* NaCl-type zirconium monophosphide: GGA-PBEsol near-Fermi-level density of states (DOS, window half-width ≈ 0.2 eV) 0.457 states/eV per atom, average Fermi velocity 7.848 10⁵ m/s, free-carrier plasma energy averaged over all directions 6.578 eV, ρ × λ (directional average) 9.515 10⁻¹⁶ Ω m²
* Zr3NiO (space group Cmcm), +0.75% (010) biaxial strain: GGA-PBEsol near-Fermi-level density of states (DOS, window half-width ≈ 0.2 eV) 0.672 states/eV per atom, E_strain 1.647 meV atom⁻¹, average in-plane stress (σxx + σyy)/2 (tensile > 0) 2.205 GPa
* Re2FeSn3 (space group Cmmm): GGA-PBEsol near-Fermi-level density of states (DOS, window half-width ≈ 0.2 eV) 0.694 states/eV per atom, spin polarization near the Fermi level -28.09 %, arithmetic mean of the Voigt and Reuss shear moduli 70.08 GPa, E_VRH 183.0 GPa, largest local spin magnetic moment μ_spin 2.107 Bohr magnetons, Poisson's ratio (Hill) 0.305
* HfNbAg (space group P4/nmm): HSE near-Fermi-level density of states (DOS, window half-width ≈ 0.2 eV) 0.662 states/eV per atom
* Zn5AgSi (space group P4/mmm): GGA-PBEsol near-Fermi-level density of states (DOS, window half-width ≈ 0.2 eV) 0.235 states/eV per atom
* BaPt2Zn2 (space group I4/mmm), +1.12% shear strain between [100] and [001]: r²SCAN near-Fermi-level density of states (DOS, window half-width ≈ 0.2 eV) 0.339 states/eV per atom, E_strain 0.319 meV atom⁻¹, shear stress τ 0.429 GPa
* Ti4Pd (space group I4/mmm): GGA-PBEsol near-Fermi-level density of states (DOS, window half-width ≈ 0.2 eV) 1.363 states/eV per atom
* Y2HfN3 (space group I4/mmm): HISS near-Fermi-level density of states (DOS, window half-width ≈ 0.2 eV) 0.152 states/eV per atom
* PtAlSn (space group F-43m): TPSS near-Fermi-level density of states (DOS, window half-width ≈ 0.2 eV) 0.349 states/eV per atom, average Fermi velocity 9.761 10⁵ m/s
* CdY3C (space group Pm-3m), with the lattice vectors of MgY3C: r²SCAN-L (remark: doubtful: the average over energy may be far from the value at the Fermi level itself, and can even change the other way) near-Fermi-level density of states (DOS, window half-width ≈ 0.2 eV) 1.360 states/eV per atom
* WRuCoPt (space group Pmmm): r²SCAN+rVV10 near-Fermi-level density of states (DOS, window half-width ≈ 0.2 eV) 0.497 states/eV per atom, average Fermi velocity 4.423 10⁵ m/s, spin polarization near the Fermi level 12.80 %, largest local spin magnetic moment μ_spin 1.427 Bohr magnetons
* TiAu2Zn (space group I4/mmm), with the lattice vectors of TiPd2Zn: HSE near-Fermi-level density of states (DOS, window half-width ≈ 0.2 eV) 0.489 states/eV per atom, average Fermi velocity 4.270 10⁵ m/s
* HfZrW2Ge2 (space group I4mm), on the lattice of HfZrV2Ge2: BLYP near-Fermi-level density of states (DOS, window half-width ≈ 0.2 eV) 0.428 states/eV per atom
* YCuAu2 (space group I4/mmm), with the lattice vectors of YPtAu2: HSE near-Fermi-level density of states (DOS, window half-width ≈ 0.2 eV) 0.378 states/eV per atom, average Fermi velocity 6.087 10⁵ m/s
* WPt5 (space group P-62m): HSE near-Fermi-level density of states (DOS, window half-width ≈ 0.2 eV) 0.799 states/eV per atom
* ordered W0.75Mo0.25 (space group Immm): MS0 near-Fermi-level density of states (DOS, window half-width ≈ 0.2 eV) 0.466 states/eV per atom, average Fermi velocity 7.609 10⁵ m/s